Simulation summary

Formula & Symmetry & Case & Method & Remark & Result \\
\hline
reaction Mo(PhEt)* → Mo(cyclo[C(CHCH3)CHCHCHCHCH])* + H* on Mo(111) & - & PhEt: ethylbenzene & RPBE//rev-vdW-DF2 & - & activation barrier from the adsorbed reactant 1.02 eV \\
isolated system of one neutral phosphorus atom and one neutral sulfur atom & - & lowest-energy state found, with respect to the isolated atoms & scalar-relativistic PBE0 & not checked against measurements & interaction energy (0.9 Å apart) 100.4 eV; interaction energy (1 Å apart) 66.53 eV; interaction energy (1.1 Å apart) 41.87 eV; interaction energy (1.2 Å apart) 24.49 eV; interaction energy (1.3 Å apart) 12.82 eV; interaction energy (1.4 Å apart) 5.302 eV \\
α-Al2O3 & R-3c & Ta on Al's site, in its lowest form at each charge & HSE & the supercell may bias an open shell's anisotropy; not checked against measurements & lowest principal value of the elastic dipole (positive if it expands the crystal) (charge +1, Fermi level at the valence band top) 11.5 eV; middle principal value of the elastic dipole (positive if it expands the crystal) (charge +1, Fermi level at the valence band top) 14.7 eV; highest principal value of the elastic dipole (positive if it expands the crystal) (charge +1, Fermi level at the valence band top) 19.6 eV \\
isolated slab with 5 metal-atom layers built from bulk ferroelectric Pca21 HfO$_{2}$ in the (111) orientation & - & polar axis along c, each face with 1 extra O in peroxide form per 45 Å² surface cell & r2SCAN+rVV10 & not checked against measurements & energy of the crystal that it was cut from relative to the bulk monoclinic (P21/c) phase 44.8 meV per cation; vacuum level at the polarization's positive face minus that at its negative face -2.51 eV; change in ionisation energy from the bare film (from the bulk band edge, mean of both faces) 0.29 eV \\
cubic In$_{2}$O$_{3}$ & - & Fe-for-In substitution, charge 0, spin 5/2, on the In site with 6 O at a mean 2.19 Å, about C2 symmetry, nucleus: O with 3 In at 2.12 to 2.19 Å and 1 Fe at 2.16 Å, 2.16 Å from the atom with the most spin, mean of 2 alike & HSE & - & principal ¹⁷O hyperfine value (smallest in size) -3.94 MHz; principal ¹⁷O hyperfine value (middle in size) -4.40 MHz; principal ¹⁷O hyperfine value (largest in size) -13.3 MHz; core-polarization part of the isotropic ¹⁷O hyperfine coupling 2.20 MHz \\
gaseous PtCl(CO)2 & - & name: dicarbonylchloroplatinum & ωB97M-V//ωB97X-D3(BJ) & - & Pt 5d share of the extra electron's orbital in the relaxed anion 40 %; Cl 3p share of the extra electron's orbital in the relaxed anion 27 %; C 2s share of the extra electron's orbital in the relaxed anion 11 %; C 2p share of the extra electron's orbital in the relaxed anion 10 %; O 2p share of the extra electron's orbital in the relaxed anion 8 %; root-mean-square radius of the extra electron's orbital in the relaxed anion 1.9 Å \\
wz-Ga$_{0.75}$Sc$_{0.25}$N with a cation-site In concentration of 12.5% & - & zero pressure, single Ga$_{30}$Sc$_{12}$In$_{6}$N$_{48}$ SQS realization, uniform (no nucleation or domain walls) switching through the layered hexagonal structure & DFT-LDA & not checked against measurements & switching barrier 234.8 meV per formula unit; energy of the reversed state relative to the start, with the dopants left in place 3.8 meV per formula unit; spontaneous polarization (half the charge switched along c) 120.7 μC/cm² \\
InF$_{3}$(01$\bar{1}$2) & - & ligand transfer F* + Hhfac → hfac* + HF, which hands hfac to a top In atom (originally bonded to 6 F), surface unit cell of 1.17 nm² & transition-state theory on HSE06-D3(BJ)//r2SCAN+rVV10 & r2SCAN+rVV10 missed its lab check on barriers; the products lie above the transition state & log10 of the rate constant of crossing the barrier in s⁻¹ (from the adsorbed state, 150 °C) 6.3; log10 of the rate constant of crossing the barrier in s⁻¹ (from the adsorbed state, 250 °C) 7.6; log10 of the rate constant of crossing the barrier in s⁻¹ (from the adsorbed state, 350 °C) 8.5 \\
electron-attachment-induced fragmentation of vapor-phase IrH$_{2}$F$_{2}$ into IrHF$_{2}$⁻ and neutral H & - & - & B2GP-PLYP-D3(BJ)//ωB97X-D3(BJ) & not checked against measurements & thermochemical threshold energy at 0 K 0.07 eV \\
CH$_{3}$F(ads) on NiSi(111) with Ni/Si termination & - & - & optB88-vdW//rev-vdW-DF2 & the same calculation in rev-vdW-DF2 missed its lab check on binding energies & harmonic free energy of adsorption at 10 Pa (200 °C) 0.69 eV; harmonic free energy of adsorption at 10 Pa (300 °C) 0.88 eV; harmonic free energy of adsorption at 10 Pa (400 °C) 1.06 eV \\
Nb substitutional at the Mo site of freestanding single-layer 2H-MoTe$_{2}$ & - & - & HSE & such sites, shapes and spins missed their lab check & net spin moment (charge -1) 0.0 μB; distance from the Nb atom to its nearest neighbour, Te (charge -1) 2.75 Å; Bader charge of the Nb atom (charge -1) 1.19 e \\
amorphous TiO$_{2}$ surface with an OH density of 4.1 nm⁻² & - & reaction [C4H9S]* + MoCl5 → Cl* + [C4H9S]MoCl4 at a full inhibitor layer of butanethiol (bound by BuSH + OH* → C4H9S* + H2O; 2.7 per nm²), in-plane cell area 1.46 nm², pressure of the gas 10 Pa & transition-state theory on r2SCAN+rVV10 & not checked against measurements; from a constrained structure, not a true saddle; one patch of a glass that a learned potential made; the adsorbed product is only the whole precursor, with a bridging ligand; the products lie above the transition state; the separated products may be too high; with estimated vibrations & log10 of the net rate per site in s⁻¹, ignoring competing reactions (250 °C) 4.1; log10 of the net rate per site in s⁻¹, ignoring competing reactions (400 °C) 4.1; log10 of the net rate per site in s⁻¹, ignoring competing reactions (550 °C) 4.0 \\
gas-phase reaction MoCl5(OEt) → MoCl5 + OEt & - & - & PBE0-D3(BJ) & - & Mo-O distance to the leaving ligand in the reactant 1.800 Å; total Wiberg-Mayer bond order to the leaving ligand 1.17; relaxed force constant of the bond that breaks 425 N/m; Bader charge on the leaving ligand in the reactant -0.24 e; electronic dissociation energy to unrelaxed fragments 308 kJ/mol \\
gaseous TaCl3 & - & name: tantalum trichloride & binary-encounter-Bethe (BEB) theory on Hartree-Fock orbitals with an ωB97M-V threshold & not checked against measurements; Hartree-Fock's electronic state may differ from DFT's; a ground state's spin is unsure; spin-contaminated & electron-impact ionization rate coefficient (Maxwellian electrons, kT = 2 eV) 5.8e-16 m³/s; electron-impact ionization rate coefficient (Maxwellian electrons, kT = 3 eV) 3.7e-15 m³/s; electron-impact ionization rate coefficient (Maxwellian electrons, kT = 5 eV) 2.1e-14 m³/s; electron-impact ionization rate coefficient (Maxwellian electrons, kT = 10 eV) 1e-13 m³/s \\
Si–Si bond rupture in aqueous medium with OH⁻ as the etching species (silicon represented by the cluster SiH$_{2}$(OH)–SiH$_{3}$) & - & 3 additional explicit H₂O, etchant at 1 mol L⁻¹, associative reaction path & r2SCAN-D4/SMD//B3LYP-D4 & this method missed its lab check; the change with temperature is unreliable & log10 of the Eyring rate per bond in s⁻¹ (80 °C, 1 mol/L of etchant) 5.2 \\
amorphous 5:1:6 indium-gallium-zinc oxide & - & O atom (bonded to 2 In and 2 Zn; 2.68 Å from the defect) at an O vacancy holding two H (charge +2; as one H on metal and a hydroxyl; the missing O was bonded to 3 In; nearest metals In at 2.0 Å, In at 2.3 Å, In at 2.6 Å, In at 2.9 Å and In at 3.3 Å) & r²SCAN & not checked against measurements; a learned potential made the glass; without the cell's charged background, about 0.2 eV higher per unit of positive charge; with the core hole its sign may differ & initial-state O 1s binding-energy shift (relative to its element's mean in the defect-free film) 0.02 eV; initial-state O 1s binding-energy shift (relative to the same atom without the defect) 0.24 eV \\
gas-phase dissociation 4-NCC6H4NH2 → C7H5N2 (SMILES N#Cc1ccc([NH])cc1) + H & - & parent molecule: 4-aminobenzonitrile & PBE0-D3(BJ)//ωB97X-D3(BJ) & not checked against measurements & bond dissociation energy at 0 K 3.89 eV \\
Si$_{0.5}$Ge$_{0.5}$(100)-(2×1) slab whose dimer atoms each carry one H & - & reaction Si-H* + ZnEt2 → Si-ZnEt* + C2H6 (ligand exchange on a hydrogen-ended surface), surface cell area 1.22 nm² & ωB97M-V//r2SCAN+rVV10 & not checked against measurements; one random arrangement of the alloy & activation barrier (from the adsorbed state) 1.67 eV; transition-state energy (relative to the separated reactants) 1.08 eV; reverse barrier (from the adsorbed products) 2.44 eV; overall barrier (largest rise from any state to a later one, desorption included) 1.67 eV \\
reaction InH$_{3}$(OH$_{2}$)(g) → InH$_{2}$(OH$_{2}$)(g) + H(g) & - & - & CCSD(T)//ωB97X-D3(BJ) & not checked against measurements & bond dissociation energy at 0 K 3.12 eV \\
isolated system of one neutral beryllium atom and one neutral iodine atom & - & lowest electronic state found, interaction energy divided by the bare nuclear Coulomb repulsion & scalar-relativistic r2SCAN & not checked against measurements & screening function (1.6 Å apart) 0.000811; screening function (1.8 Å apart) -0.000957; screening function (2 Å apart) -0.00186 \\
the gas-phase dissociative electron attachment e⁻ + SnH(SiH3) → SnH + SiH3⁻ & - & - & r2SCAN-D4//ωB97X-D3(BJ) & not checked against measurements & thermochemical threshold energy at 0 K 0.77 eV \\
amorphous phase of InGaZnO$_{4}$ (270 K/ps quench) & - & O atom (bonded to 2 Ga and 1 Zn; 3.58 Å from the defect) at interstitial H (charge +1; as a hydroxyl; nearest metals Ga at 2.4 Å, Zn at 2.6 Å, Ga at 2.6 Å, In at 2.7 Å and In at 2.7 Å) & r²SCAN & such values missed their lab check; a learned potential made the glass & quadrupole coupling C_Q of ¹⁷O 5.42 MHz; field-gradient asymmetry η 0.39 \\
amorphous SiO$_{2}$ surface with an OH density of 4.1 nm⁻² & - & reaction O-H* + Ru(tmm)(CO)3 → O-Ru(CO)3(tmm·H)* (Ru(tmm)(CO)3 = tricarbonyl(trimethylenemethane)ruthenium) at a full inhibitor layer of butyltrihydroxysilane (bound by Si(nBu)(OH)3 + H* → SiC4H11O2* + H2O; 2.8 per nm²), less one molecule per cell,, in-plane cell area 1.45 nm², pressure of the gas 10 Pa & transition-state theory on rev-vdW-DF2//r2SCAN+rVV10 & not checked against measurements; one patch of a glass that a learned potential made; the product can fall back, so it assumes a further step that takes 1 s; the slab has a lower form; with estimated vibrations & log10 of the net rate per site in s⁻¹, ignoring competing reactions (150 °C) -10.8; log10 of the net rate per site in s⁻¹, ignoring competing reactions (250 °C) -11.5; log10 of the net rate per site in s⁻¹, ignoring competing reactions (350 °C) -11.9 \\
amorphous hydrogenated silicon with 10 at.% hydrogen content (simulated as H$_{12}$Si$_{108}$) & - & one CO2 molecule, energetically preferred site in one glass model, centered 2.16 Å from the nearest atom of the unperturbed network, closest approach C–H at 2.29 Å, guest at rest & r2SCAN+rVV10 & a learned potential made the glass; for the intact gas, which may also react with the glass & harmonic wavenumber of the guest with the glass held still (highest mode) 2390 cm-1; harmonic wavenumber of the guest with the glass held still (2nd highest mode) 1350 cm-1; harmonic wavenumber of the guest with the glass held still (3rd highest mode) 600 cm-1; harmonic wavenumber of the guest with the glass held still (4th highest mode) 570 cm-1; harmonic wavenumber of the guest with the glass held still (5th highest mode) 170 cm-1; harmonic wavenumber of the guest with the glass held still (6th highest mode) 160 cm-1 \\
the reaction Rh(CH3)(PF3)2* + H* → Rh(PF3)2* + CH4* on Rh(211) & - & - & optB88-vdW//rev-vdW-DF2 & this method puts whole depositions too far uphill & reaction energy (each species adsorbed separately) -0.59 eV \\
amorphous In-Ga mixed oxide with a molar In-to-Ga ratio of 1:1 & - & metal atom (of those within 4 Å) whose 1s level changes most at interstitial H (charge +1) & LAK ΔSCF on r2SCAN geometries & not checked against measurements; a learned potential made the glass; some sites include a lasting rearrangement of the glass & scatter (1σ) of the core-level Ga 2p binding-energy shift (over 6 sites where that is Ga) 0.31 eV; scatter (1σ) of the core-level In 3d binding-energy shift (over 10 sites where that is In) 0.24 eV \\
gas-phase dissociation YMe → Y + CH3 & - & - & CCSD(T)//ωB97X-D3(BJ) & not checked against measurements; an atom's spin-orbit lowering may be too small & bond dissociation energy at 0 K 2.88 eV \\
gas-phase reaction Ga(hfac) + H2O → Ga(OH) + Hhfac & - & hfac: hexafluoroacetylacetonato & CCSD(T)//PBE0-D3(BJ) & not checked against measurements & reaction enthalpy at 298 K 65.3 kJ/mol \\
Ga$_{2}$O$_{3}$ in the amorphous state & - & Ga atom (neighbours O at 1.80, 1.84 and 1.90 Å; nearest metal Ga at 2.61 Å; 3.78 Å from the defect) at an O vacancy holding one H (charge 0; as H on metal; the missing O was bonded to 3 Ga; nearest metals Ga at 1.7 Å, Ga at 1.8 Å, Ga at 2.4 Å, Ga at 3.0 Å and Ga at 3.2 Å) & LAK on r2SCAN geometries & a learned potential made the glass; this form is never the stable one in HSE06 & net s spin on the atom (in its PAW sphere) 0.061 electrons; net p spin on the atom (in its PAW sphere) 0.083 electrons; net d spin on the atom (in its PAW sphere) 0.018 electrons \\
aqueous cleavage of the Ge-O bond of Ge(OH)3-OSiH3 (a cluster model of SiGe's oxide) by H2O2 (keeping its O-O bond) & - & 3 additional explicit H₂O, etchant at 1 mol L⁻¹, associative reaction path & r2SCAN-D4/SMD//B3LYP-D4 & this method missed its lab check & Gibbs energy barrier at 25 °C (largest rise from the reactants or any minimum reached first) 53.9 kJ/mol; log10 of the Eyring rate per bond in s⁻¹ (25 °C, 1 mol/L of etchant) 3.4 \\
wurtzite ZnO & P63mc & Li on Zn's site, net spin 1 μB at charge 0 and 0 μB at charge -1 & HISS + one-dimensional multiphonon theory with HSE06 coupling & this level is far from its measurements; from an extrapolated curve; near or past the s-wave limit, so it only shows fast capture; such values missed their lab check badly, and real capture can be far faster & direct multiphonon capture cross-section at 300 K (hole capture at charge -1) 6e-13 cm² \\
amorphous 1:1:2 indium-gallium-zinc oxide & - & Zn atom (neighbours O at 1.94, 1.97, 1.98 and 2.07 Å; nearest metal Zn at 2.77 Å; 4.98 Å from the defect) at an O vacancy (charge +1; the missing O was bonded to 1 Ga and 2 Zn; nearest metals Ga at 1.9 Å, Zn at 2.1 Å, Zn at 2.5 Å, Zn at 3.2 Å and Ga at 3.3 Å) & HSE06 on r2SCAN geometries & a learned potential made the glass; this form is never the stable one in HSE06 & net s spin on the atom (in its PAW sphere) 0.002 electrons; net p spin on the atom (in its PAW sphere) 0.002 electrons; net d spin on the atom (in its PAW sphere) 0.002 electrons \\